First-principles data

We ran r2SCAN+rVV10 on triclinic Ba4Si2Te5Se3 [#1] and found that its mean electron effective mass is 0.70 m_e. When orthorhombic Ba2Pd3 [#64] is calculated with r2SCAN, the reflectance (450 nm) is 46 %, the reflectance (550 nm) is 45 %, the reflectance (633 nm) is 43 % and the reflectance (650 nm) is 44 %. When tetragonal Mg3HfAu4 [#123] is calculated with r2SCAN, the formation energy is -0.58 eV/atom. When cubic MgTiCoNi [#216] is calculated with r2SCAN, the states at the Fermi level per eV per atom of its element (Ti 3d) is 0.64, the states at the Fermi level per eV per atom of its element (Co 3d) is 0.20 and the states at the Fermi level per eV per atom of its element (Ni 3d) is 0.34. When triclinic C12H11IO [#2] is calculated with r2SCAN+rVV10, the electrons per atom (filled shells, I 5p) is 4.9 and the band centre from the valence band top (filled shells, I 5p) is -1.45 eV. When orthorhombic La4PdGa3 [#25] is calculated with r2SCAN, the shear modulus is 17.7 GPa, the Young's modulus is 47.7 GPa, the Poisson ratio is 0.35, the density is 6.63 g/cm³, the hydrostatic bulk modulus is 53.4 GPa and the universal anisotropy index is 0.90. When MnZnSb [P21/m] is calculated with r2SCAN, the states at the Fermi level is 0.40 per eV per atom. We ran r2SCAN+U on tetragonal NiHfAsO6 [#102] and found that its magnetisation is 0.12 T. We ran r2SCAN on Bi2O3 [P63mc] and found that its electron density of states mass is 0.44 m_e, its effective density of conduction states at 300 K is 7.3e+18 per cm³, its distance to the next conduction band is 0.09 eV, its hole mass is 2.2 m_e, its hole density of states mass is 5.0 m_e and its effective density of valence states at 300 K is 2.8e+20 per cm³. We ran r2SCAN+rVV10 on La4GaTe3 [P2/c] and found that its electrons per atom (filled shells, Ga 4p) is 2.3, its band centre from the Fermi level (filled shells, Ga 4p) is -0.77 eV, its electrons per atom (filled shells, Te 5s) is 1.6, its band centre from the Fermi level (filled shells, Te 5s) is -11.94 eV, its electrons per atom (filled shells, Te 5p) is 4.4 and its band centre from the Fermi level (filled shells, Te 5p) is -3.66 eV. When rhombohedral TaV2C2 [#166] is calculated with r2SCAN, the resistivity times mean free path along worst axis is 10.6 ×10⁻¹⁶ Ω m². We ran r2SCAN on orthorhombic CuSc7S5 [#63] and found that its field gradient Vzz (Cu) is -3.37 ×10²¹ V/m², its field gradient's asymmetry (Cu) is 0.13, its quadrupole coupling size (Cu) is 17.9 MHz and its highest NQR line (Cu) is 8.98 MHz. We ran r2SCAN+rVV10 on tetragonal Ba5Sb2O2 [#123] and found that its distance to the next valence band is 0.00 eV. When tetragonal Ca2LaN [#129] is calculated with r2SCAN+rVV10, the states at the Fermi level is 0.58 per eV per atom. When monoclinic BaMnFeF7 [#9] is calculated with r2SCAN+U, the energy above hull is 14 meV/atom and the density is 4.69 g/cm³. We ran r2SCAN+rVV10 on tetragonal Y5SbAs4 [#87] and found that its mean Bader charge (Y) is 1.80 e, its mean Bader charge (Sb) is -1.70 e and its mean Bader charge (As) is -1.83 e. When monoclinic Mg3MnO2(BO3)2 [#12] is calculated with r2SCAN+U, the effective density of valence states at 300 K is 2.5e+19 per cm³, the distance to the next valence band of its spin is 0.45 eV and the distance to the valence top of the other spin is 0.12 eV. When HfZrO [P3m1] is calculated with r2SCAN, the nearest neighbours (Hf–O) is 2.30 Å and the nearest neighbours (Zr–O) is 2.34 Å. We ran r2SCAN on orthorhombic TiV2Pt [#40] and found that its states at Fermi level with spin-orbit coupling is 0.62 per eV per atom and its cohesive energy with spin-orbit coupling is 5.35 eV/atom. We ran r2SCAN+rVV10 on monoclinic KTlSiSe3 [#12] and found that its electrons per atom (filled shells, K 3p) is 6.0, its band centre from the valence band top (filled shells, K 3p) is -13.46 eV, its electrons per atom (filled shells, Tl 6s) is 1.9, its band centre from the valence band top (filled shells, Tl 6s) is -4.08 eV, its electrons per atom (filled shells, Tl 6p) is 1.0 and its electrons per atom (filled shells, Si 3p) is 2.3. We ran r2SCAN on orthorhombic LaRh3SiB [#63] and found that its mean Bader charge (La) is 1.60 e, its mean Bader charge (Rh) is -0.77 e, its mean Bader charge (Si) is 0.63 e and its mean Bader charge (B) is 0.10 e. We ran r2SCAN on orthorhombic Ag7O8(NO3) [#42] and found that its density is 6.50 g/cm³. When Pt2AgSn [P4/mmm] is calculated with r2SCAN, the field gradient Vzz (Ag) is -9.04 ×10²¹ V/m², the field gradient's asymmetry (Ag) is 0.00, the field gradient Vzz (Sn) is -5.74 ×10²¹ V/m² and the field gradient's asymmetry (Sn) is 0.00. When tetragonal BaCaZn [#107] is calculated with r2SCAN, the magnetisation is 0.010 T and the spin polarisation at Fermi level is -28 %.